First-principles data

[r2SCAN] amorphous In-Ga-Zn oxide (In:Ga:Zn = 5:1:6), 13 O atoms (those within 4 Å of the defect) at an O vacancy holding one H (charge -1; as H on metal; the missing O was bonded to 1 In, 1 Ga and 2 Zn; nearest metals Zn at 2.0 Å, In at 2.1 Å, Zn at 2.3 Å, Ga at 2.4 Å and Zn at 2.9 Å) (remark: not checked against measurements; a learned potential made the glass; it may ionize in a larger cell; metals trap two of the electrons, and in HSE06 such forms are almost never as stable as charge +1; without the cell's charged background, about 0.2 eV higher per unit of positive charge): mean initial-state O 1s binding-energy shift (relative to the same atoms without the defect) = 0.04 eV
[r2SCAN + Boltzmann transport with a constant relaxation time] Mg3Sn in P63/mmc, r2SCAN structure (remark: this method missed its lab check on Hall coefficients for a constant mean free path; a component's sign depends on the scattering that is assumed): ordinary weak-field Hall coefficient at 295 K (negative if electron-like) (field along a) = -0.966 ×10⁻¹⁰ m³/C, ordinary weak-field Hall coefficient at 295 K (negative if electron-like) (field along c) = 1.31 ×10⁻¹⁰ m³/C, ordinary weak-field Hall coefficient at 295 K (negative if electron-like) (averaged over directions) = -0.209 ×10⁻¹⁰ m³/C
[optB88-vdW//rev-vdW-DF2] CHOH(a) → COH(a) + H(a) on Al₃Sc(111)-Al/Sc (remark: the same calculation in rev-vdW-DF2 missed its lab check): activation barrier from the adsorbed reactant = 1.36 eV
[r2SCAN] wurtzite GaN in P63mc, Mn on Ga's site next to interstitial H, charge 0, C3v symmetry, atom: the defect's H, with 1 N and 1 Mn as neighbours: on-site force constant (stiffest axis, with all other atoms held) = 40.4 eV/Å², on-site force constant (middle axis, with all other atoms held) = 1.68 eV/Å², on-site force constant (softest axis, with all other atoms held) = 1.68 eV/Å², harmonic zero-point energy with H less that with D = 82 meV
[r2SCAN+rVV10] Al-doped polar orthorhombic Hf₀.₅Zr₀.₅O₂ (Pca2₁) with Al on 6.25% of cation sites and charge-compensating vacancies on 1.56% of O sites, single-domain (111) epitaxial film at 0% in-plane biaxial strain, single Hf₁₅Zr₁₅Al₂O₆₃ SQS, 1 ∥ long axis, 3 ∥ polarization defined relative to the fluorite phase: clamped-ion piezoelectric constant e33 = 0.55 C/m², internal-strain part of the piezoelectric constant e33 = -2.01 C/m², clamped-ion elastic constant C33 = 448 GPa
[r2SCAN] Mo-doped (101̄1)[12̄10] symmetric tilt GB in hcp Ru, solute concentration at the boundary of 1 atom/0.66 nm² (remark: not checked against measurements): free-surface segregation energy from a substitutional site in bulk Ru (negative if bound) (solute left where the cleavage finds it) = 0.14 eV
[DD-PBE0 on r2SCAN geometries] interstitial Ir in amorphous HfSiO₄, average of the lowest-energy sites of the cells (remark: not checked against measurements; a learned potential made the glass): transition level above valence band (+3/+2) = 2.78 eV, transition level above valence band (+2/+1) = 3.56 eV, transition level above valence band (+1/0) = 4.34 eV, transition level above valence band (0/-1) = 4.50 eV
[LAK on r2SCAN geometries] a-In–Ga–Zn–O with cation ratio In:Ga:Zn = 5:1:3, O atom (neighbours Zn at 1.96 Å (which has 3 O), In at 2.10 Å (6 O), Zn at 2.10 Å (5 O), In at 2.21 Å (5 O); 3.01 Å from the defect) at an O vacancy (charge +1; the missing O was bonded to 2 In and 2 Zn; nearest metals Zn at 1.7 Å, In at 2.1 Å, In at 2.2 Å, Zn at 2.9 Å and Zn at 3.4 Å) (remark: not checked against measurements; a learned potential made the glass; the structure isn't a minimum in HSE06; it may ionize in a larger cell; this form is never the stable one in HSE06): isotropic ¹⁷O hyperfine coupling = -42.0 MHz, principal ¹⁷O hyperfine value (smallest in size) = -34.5 MHz, principal ¹⁷O hyperfine value (middle in size) = -34.7 MHz, principal ¹⁷O hyperfine value (largest in size) = -56.8 MHz
[a collision-limit estimate on CCSD(T)//PBE0-D3(BJ)] gas-phase reaction GaMe2(NH2) → GaMe(NH2) + Me (remark: not checked against measurements): log10 of an upper bound on the high-pressure rate constant in s⁻¹ (200 °C) = -17.3, log10 of an upper bound on the high-pressure rate constant in s⁻¹ (300 °C) = -11.1, log10 of an upper bound on the high-pressure rate constant in s⁻¹ (400 °C) = -6.7
[ωB97M-V//r2SCAN+rVV10] fluorine-passivated wurtzite ZnO(101̄0) with 11.9 fluorine atoms per nm², reaction Zn* + F* + CH3SH(g) → Zn(SCH3)* + HF(g) at a top Zn atom (originally bonded to 4 F and 1 O), surface unit cell of 1.34 nm² (remark: not checked against measurements; the surface is metastable, as it has a lower form): reaction energy of the ligand's uptake = -0.60 eV
[LAK + Boltzmann transport with a constant relaxation time] La-Rh-In compound La₂Rh₂In in P4/mbm, at the r2SCAN equilibrium geometry (remark: the same calculation in r2SCAN missed its lab check on Hall coefficients for a constant mean free path): ordinary weak-field Hall coefficient at 295 K (negative if electron-like) (field along a) = -5.27 ×10⁻¹⁰ m³/C, ordinary weak-field Hall coefficient at 295 K (negative if electron-like) (field along c) = -12.8 ×10⁻¹⁰ m³/C, ordinary weak-field Hall coefficient at 295 K (negative if electron-like) (averaged over directions) = -7.79 ×10⁻¹⁰ m³/C
[r2SCAN with HSE06 band edges] tetragonal BaTiO3 in P4mm, Mg on Ba's site (remark: the perfect host is probably unstable at 0 K; the carriers may be the host's own; a charge may not be stable; the host's gap is unsure; the carriers probably lie mostly on the host's atoms): transition level above valence band (+2/0) = 0.56 eV, transition level below conduction band (+2/0) = 2.74 eV
[rev-vdW-DF2] antiparallel HfSe₂ bilayer undergoing an interlayer translation from the AbC AcB to the AbC BaC registry, with +2% biaxial strain applied, stacking notation starts at the bottom, capitals mark anions (remark: not checked against measurements): lattice constant (fixed at the lone layer's with this strain) = 3.809 Å, change in the electrostatic potential step (vacuum above minus below) = -128.6 mV, switchable 2D polarization (half the magnitude of the change in the vertical dipole per area) = 0.569 pC/m, 2D elastic constant C11 of one layer = 64.0 N/m, 2D elastic constant C12 of one layer = 9.2 N/m
[PBEsol] coincidence interface of Mo(001) with TiN(001), 8:9 lattice match, 45° rotation, strains of -0.7% and -0.7% in TiN (remark: not checked against measurements; an idealized interface; a lower structure may exist): work of cleaving inside the Mo, leaving its interfacial layer attached = 5.16 J/m²
[r2SCAN with semicore states] a-In–Ga–Zn–O with cation ratio In:Ga:Zn = 4:2:3, O atom (bonded to 3 In and 1 Zn at 2.00 to 2.32 Å), quenched structure 5, no defects (remark: such values missed their lab check; a learned potential made the glass): quadrupole coupling C_Q of ¹⁷O = 3.10 MHz
[RPA@PBEsol//r2SCAN+rVV10] AlMe2Cl adsorbed on amorphous HfO2 with 6.7 OH per nm², not dissociated, surface concentration 0.84E14 cm-2 (remark: not checked against measurements; one small patch, and a learned potential made the glass; counts from the monomer, though the vapour can be largely dimers): adsorption energy (negative if bound) = -1.92 eV
[PBEsol on HSE06 geometries] indium gallium zinc oxide InGaZnO₄ in P2/m, (Si(Ga) + Zn(Ga)) complex, Ga and Zn ordered in rows, charge +1, spin 1/2, about C1 symmetry, nucleus: Zn with 4 O at 1.94 to 1.99 Å, 2.5 Å from the atom with the most spin (remark: the isotropic part lacks core polarization): isotropic ⁶⁷Zn hyperfine coupling a = -13.2 MHz, axial ⁶⁷Zn hyperfine coupling b (A∥ = a + 2b) = 4.72 MHz
[r2SCAN+rVV10//rev-vdW-DF2] (CH3)2NNH2 adsorbed on Rh(111) precovered with 6.0 N per nm², 1.01 nm² cell (remark: the same calculation in rev-vdW-DF2 missed its lab check on clean surfaces; the layer has a lower arrangement that the search missed; the slab's lower magnetic state isn't used): adsorption energy (negative if bound) = -2.01 eV, change in adsorption energy from the clean surface (positive if weaker) = -0.02 eV
[PBE0-D3(BJ)//ωB97X-D3(BJ)] reaction ZnCl₂(CO)(g) + e⁻ → ZnCl₂(g) + CO⁺(g) + 2e⁻ (remark: not checked against measurements): thermochemical threshold energy at 0 K = 14.16 eV
[rev-vdW-DF2] HCOO* → HCO* + O* on Mo(321) (remark: this method missed its lab check): activation barrier from the adsorbed reactant = 0.37 eV
[r2SCAN+rVV10//rev-vdW-DF2] SiH₃* on Ru/Si-terminated RuSi(110) (CsCl-type), 0.97 nm² surface supercell (remark: not checked against measurements): mean formation energy per adsorbate (1.0 per nm², against SiH4(g) and H2(g)) = -1.46 eV, mean formation energy per adsorbate (2.1 per nm², against SiH4(g) and H2(g)) = -1.45 eV, mean formation energy per adsorbate (3.1 per nm², against SiH4(g) and H2(g)) = -1.44 eV, mean formation energy per adsorbate (4.1 per nm², against SiH4(g) and H2(g)) = -1.45 eV, mean formation energy per adsorbate (5.1 per nm², against SiH4(g) and H2(g)) = -1.27 eV, mean formation energy per adsorbate (6.2 per nm², against SiH4(g) and H2(g)) = -1.16 eV
[ωB97M-V//r2SCAN+rVV10] YF3(010), reaction Y* + 3 F* + 2 HCl(g) → Y vacancy + YFCl2(g) + 2 HF(g) at a top Y atom (originally bonded to 8 F), 1.66 nm² cell (remark: r2SCAN+rVV10 missed its lab check on which materials etch): overall reaction energy per atom removed = 6.69 eV
[r2SCAN+rVV10 with HSE06 band edges + a hydrogenic model with r2SCAN's band mass] zinc-blende InAs in #216, substitutional Br on the As site, dopant-favourable growth limit, (Δμ_Br, Δμ_As) = (-1.27, -0.52) eV with respect to the elements (remark: not checked against measurements): formation energy with Fermi level at valence band top (charge +1) = 0.34 eV, formation energy with Fermi level at valence band top (charge 0) = 0.77 eV
[PBEsol] zinc-blende SiGe in F-43m, interstitial Br, an ordered alloy, in the lowest form on its migration path (remark: a rival form or path lies close; not checked against measurements): lowest principal value of the elastic dipole (positive if it expands the crystal) (charge -1, Fermi level at the valence band top) = 5.1 eV, middle principal value of the elastic dipole (positive if it expands the crystal) (charge -1, Fermi level at the valence band top) = 8.4 eV, highest principal value of the elastic dipole (positive if it expands the crystal) (charge -1, Fermi level at the valence band top) = 18.9 eV